Computed values

GaCl in C2/m, no. 12, sheared by +1.2% between the [100] and [010] axes | HSE06+D3 | theoretical min. direct gap: 1.468 eV | E_strained − E_unstrained: 0.191 meV/atom | shear component of the stress tensor: 0.175 GPa
Al3N2P in I-4m2 | DFT-LDA | volume: 12.8 Å3/atom
PbSn4SeTe4 in I4mm, +3% biaxial strain in the (100) plane, other dimensions held | r2SCANh | theoretical min. direct gap: 0.762 eV
Ba₃InO₄F in I4/mcm, no. 140 | HSE06 hybrid DFT | lowest zone-center optical phonon frequency (negative if imaginary): -56.12 cm^-1
Ag₃BiS₂Te₂ in C2, no. 5 | r2SCAN meta-GGA | electronic density of states near the Fermi level (within about 0.2 eV): 0.531 states/eV per atom
Y₃Au₂In in P4/mmm, no. 123, (100) in-plane biaxial strain of -1% | HSE06 hybrid DFT | theoretical bandgap: 0.00 eV
Al3GaN2AsSb in Pmm2 | PET-MAD-S 1.6 (machine-learned potential) (remark: doubtful: the cell and its end members may not have kept one structure) | alloy formation enthalpy from the Pmm2 parent compounds Al₄N₂AsSb and Ga₄N₂AsSb: -78.32 meV/atom
InSbO₃ in R3m, no. 160, at a pressure of 3 GPa | DFT (PBEsol) | theoretical min. direct gap: 3.662 eV
AgHg₂AlTe₄ in I4̄2m, no. 121, at a pressure of 3 GPa | DFT-LDA | theoretical min. direct gap: 0.212 eV
Cs₂P₂SO₅ in Imm2, no. 44, (001) in-plane biaxial strain of -1% | HSE06 hybrid DFT | theoretical bandgap: 5.58 eV
Mg₄ZnO₅ in I4/mmm, no. 139 | HSE06 hybrid DFT | theoretical bandgap: 4.64 eV
BaTiN₂ in I4̄2d, no. 122 | r2SCAN+D3(BJ)-ATM | ΔH_f: -1.51 eV per atom
Ru3PtAl4 in Pmmm | PET-OMat-S (machine-learned potential) (remark: without LO-TO splitting) | ω_max(Γ): 342 cm^-1
Na₂SrBr₄ in C2/m, no. 12 | DFT (PBEsol) | VRH shear modulus G: 5.59 GPa | Hill Young's modulus E_H: 14.88 GPa | largest normal-mode wavenumber at the simulation cell's Brillouin-zone center: 173.3 cm^-1 | ν (Hill average): 0.331 | longitudinal sound velocity v_l (polycrystalline): 2.560 km/s | polycrystalline shear wave velocity: 1.288 km/s
Zr₂S₂SeTe in P3m1, no. 156 | rVV10 | electronic density of states near the Fermi level (within about 0.2 eV): 0.235 states/eV per atom | VRH shear modulus G: 20.11 GPa | Hill Young's modulus E_H: 50.51 GPa | elastic modulus C11: 99.36 GPa | elastic modulus C12: 24.06 GPa | elastic modulus C13: 13.19 GPa
ZrAu₂ in I4/mmm, no. 139 | HSE06 hybrid DFT | volume: 18.6 Å3/atom